Formula, Space group, System, Method, "Band gap of the bands used, in HSE06 with spin-orbit coupling, negative for an overlap [eV]"
full-Heusler Fe2TaAl, Fm-3m, "temperature: 600, bands: hse06, doping: 21", r2SCAN's bands fitted to HSE06's (with spin-orbit coupling), 1.57
Tl2CuCdScTe4, R3m, "temperature: 600, bands: hse06, doping: 19", r2SCAN's bands fitted to HSE06's (with spin-orbit coupling), 0.75
laurite (ruthenium disulphide), -, "temperature: 600, bands: hse06, doping: 21", r2SCAN's bands fitted to HSE06's (with spin-orbit coupling), 1.92
Cu6TaNbTe8, F-43m, "temperature: 900, bands: hse06, doping: 19", r2SCAN's bands fitted to HSE06's (with spin-orbit coupling), 1.55
ordered HfTe0.75Se1.25, Pm, -, r2SCAN's bands fitted to HSE06's (with spin-orbit coupling), 0.27
Li3N, P6/mmm, -, r2SCAN's bands fitted to HSE06's (with spin-orbit coupling), 1.95
SnHgCuAgTe4, I-4, -, r2SCAN's bands fitted to HSE06's (with spin-orbit coupling), 0.10
ThZr6Ni7In3PbBi3, R3, "temperature: 900, bands: hse06, doping: 19", r2SCAN's bands fitted to HSE06's (with spin-orbit coupling), 0.47